crystal, symmetry, method, remark, energy of mixing from Sc2Mo2C3 and Sc2Mo2B3 in the C2/m structure [meV/atom]
Sc2Mo2BC2, P1, OFR2, doubtful: it includes the strain energy of another functional's geometry, 20.39